Simulation summary

Hf4CuZn3 (P4/mmm, tetragonal), neutral hafnium on the copper site (Hf_Cu), 32 atoms per supercell, pure elements as reference by GGA-PBEsol → energy of formation 0.98 eV
Ag9ZnAl2 (P4/mmm), Cu substituting for Ag (site 3 of 4), 1 in 18 by r²SCAN (remark: doubtful: the k-mesh, or the interpolation on it, may be too coarse) → a-axis lattice constant 4.076 Å, c lattice constant 11.81 Å
Ru3Pt2Ni (P3m1), (11-20) surface, 8.1 Å film by r²SCAN → computed energy band gap 0.00 eV
Ti6Al2C (Fm-3m, cubic), (111) surface, 14.1 Å slab by HSE → computed energy band gap 0.00 eV
Zr3Pd3NiAs4 (Pm, monoclinic), neutral palladium vacancy (V_Pd) (next to 4 As), 33-atom simulation cell by GGA-PBEsol → electronic density of states near the Fermi level (within about 0.4 eV) 0.331 states/eV per atom
ordered Cd2Zr0.25Ti0.75O4 (P2, monoclinic) by HSE → computed energy band gap 3.36 eV
TaMo3Si2Ge6 (Pm, monoclinic), molybdenum-site titanium (Ti_Mo) (next to 5 Ge and 4 Si), 1/6 substitution by r²SCAN → electronic density of states near the Fermi level (within about 0.4 eV) 0.343 states/eV per atom
hexagonal tungstia (P6/mmm, hexagonal), oxygen-site silicon (Si_O) (site 1 of 2), doped with 3.7% silicon by r²SCAN → computed widest DOS gap near the Fermi level E_F 1.705 eV, computed occupied-unoccupied gap 0.000 eV; vs expt.: WO3 (hexagonal, P6/mmm): optical gap = 3.17 eV (nanostructure, hydrothermal nanosheet film grown with 20% ethanol, UV-Vis Tauc plot)
BiSb3Se4Te2, tellurium-site arsenic (As_Te) (next to 1 Bi and 5 Sb) in a sheet, 1/4 substitution by PBEsol+D3(BJ) (remark: doubtful) → E_vac − E_F 5.56 eV
ordered In0.4Ga0.6As0.8Sb0.2 (I-4m2, tetragonal), neutral native arsenic interstitial (As_i), 30 atoms per supercell, pure elements as reference by DFT-LDA (remark: doubtful: it includes the strain energy of another functional's geometry) → energy of formation 1.94 eV
cubic perovskite BaMoO3, molybdenum-site chromium (Cr_Mo), 1/8 substitution by r²SCAN (remark: doubtful: the run may have ended in a false, metastable or unconverged electronic or spin state) → spin polarisation of the electronic states near the Fermi level -2.42 %, cell spin magnetic moment 4.543 Bohr magnetons
Sc6CoAg2 (Amm2, orthorhombic), neutral scandium vacancy (V_Sc) (site 4 of 4), 27-atom simulation cell by r²SCAN → electronic density of states near the Fermi level (within about 0.4 eV) 1.210 states/eV per atom